Computed values

Cs, (110) film, about 8 Å thick | r2SCAN+D3(BJ) | computed energy gap 0.0 eV
Ga3Al2P2As3 [R3m], (11-20) surface, 4.0 Å film | DFT-PBE | computed energy gap 1.8 eV